First-principles data

A Cu_Sn center in SnHg3Se4 (I-42m) (1/4 substitution) was studied in BEEF-vdW, where its substitution energy equals -0.10 eV.

Pb6Se5 (C2/m) was studied in HSEsol, where its electronic density of states near the Fermi level (within about 0.4 eV) equals 0.145 states/eV per atom.

A (110) film of MnPt2Al (about 12 Å thick) was studied in BEEF-vdW (remark: not the ground state), where its work function Φ equals 4.84 eV.

Within GGA-PBEsol, Cs5AuAsP (R3m) is found to have a V/N of 37.4 Å³ per atom.